According to r²SCAN, Pd7PtAu4 (P-1) has an energy of formation of -0.04 eV per atom. At the r²SCAN+U level, the sodium lithium tungsten chloride NaLiWCl6 (No. 163) shows an electron density of states mass of 4.7 m_e, an effective density of conduction states at 300 K of 2.6e+20 per cm³, a distance to the next conduction band of its spin of 0.00 eV, a hole mass of 9.2 m_e, a hole density of states mass of 14 m_e and an effective density of valence states at 300 K of 1.4e+21 per cm³. According to r²SCAN+rVV10, Ba5Sb3O (No. 140) has a net moment of 0.00 μB per atom. According to r²SCAN+rVV10, the rubidium yttrium copper bromide RbYCuBr5 (No. 15) has a distance to the next valence band of 0.00 eV. At the r²SCAN+rVV10 level, AgSnBi (R-3m) shows a volume of 28.6 Å³ per atom. At the r²SCAN level, Sr6Mg7 intermetallic (No. 166) shows a width of hyperbolic range of 0.00 eV and a mean interband ε2 from 800 to 2500 nm of 31. According to r²SCAN, Rh2TiSi (I4/mmm) has a shear modulus of 72.0 GPa, a Young's modulus of 196 GPa, a Poisson ratio of 0.36, a density of 8.61 g/cm³, a hydrostatic bulk modulus of 237 GPa and a universal anisotropy index of 2.8. According to r²SCAN+rVV10, Sr5Te4Se (No. 139) has an electrons per atom (filled shells, Te 5s) of 1.8, a band centre from the valence band top (filled shells, Te 5s) of -9.74 eV, an electrons per atom (filled shells, Te 5p) of 5.4, a band centre from the valence band top (filled shells, Te 5p) of -1.31 eV, an electrons per atom (filled shells, Se 4p) of 5.4 and a band centre from the valence band top (filled shells, Se 4p) of -1.48 eV. According to r²SCAN, the lanthanum platinum germanide LaPtGe2 (No. 63) has a shear modulus of 48.2 GPa, a Young's modulus of 126 GPa, a Poisson ratio of 0.30, a density of 9.39 g/cm³, a hydrostatic bulk modulus of 106 GPa and a universal anisotropy index of 0.09. According to r²SCAN+rVV10, Ag3ReBr6Cl2 (No. 12) has a site moments (Re) of 1.69 μB and a site moments (Cl) of -0.07 μB. According to r²SCAN+rVV10, C14H10O6S (No. 11) has an electrons per atom (filled shells, S 3p) of 1.8 and a band centre from the valence band top (filled shells, S 3p) of -6.54 eV. At the r²SCAN level, PdF3 (P321) shows a states at the Fermi level of 0.23 per eV per atom. At the r²SCAN level, the barium indium aluminum germanide Ba2InAl4Ge3 (No. 115) shows a mean interband ε2 from 800 to 2500 nm of 27. According to r²SCAN, the magnesium cobalt ruthenium germanide Mg2CoRuGe2 (No. 72) has a resistivity times mean free path along worst axis of 163 ×10⁻¹⁶ Ω m². According to r²SCAN, Sc5Zn intermetallic (No. 12) has a states at the Fermi level of 0.98 per eV per atom. According to r²SCAN, Zr2Pt intermetallic (No. 140) has a bulk modulus of 148 GPa. According to r²SCAN, Ca2RhCu intermetallic (No. 38) has a states at the Fermi level of 0.37 per eV per atom. According to r²SCAN+rVV10, K2CdZnCl6 (R-3) has a distance to the next valence band of 0.00 eV. According to r²SCAN+U, FeGeF4 (No. 31) has a largest spin moment within a sphere of 3.37 μB, a mean spin splitting in the top 1 eV of filled states of 0.012 eV, a mean spin splitting in the bottom 1 eV of empty states of 0.029 eV and a best other order less best altermagnet of 0.2 meV per magnetic atom. At the r²SCAN+rVV10 level, the cesium rubidium potassium hydride Cs2RbK3H6 (No. 12) shows a quadrupole coupling size (Rb) of 10.3 MHz and a highest NQR line (Rb) of 5.36 MHz. At the r²SCAN+rVV10 level, K3Nd2TmSe6 (C2/m) shows a mean electron mass of 0.54 electron masses. According to r²SCAN, MgHf2Pd9 intermetallic (No. 123) has a field gradient Vzz (Mg) of 0.18 ×10²¹ V/m², a field gradient's asymmetry (Mg) of 0.00, a quadrupole coupling size (Mg) of 0.887 MHz and a highest NQR line (Mg) of 0.266 MHz. According to r²SCAN, the magnesium tantalum fluoride MgTaF6 (No. 12) has a nearest neighbours (Mg–F) of 1.98 Å and a nearest neighbours (Ta–F) of 1.98 Å. At the r²SCAN level, Sc4ZrRu intermetallic (No. 123) shows a colour CIELAB (L*) of 73, a colour CIELAB (a*) of 4, a colour CIELAB (b*) of -2 and a colour CIELAB (C*) of 5.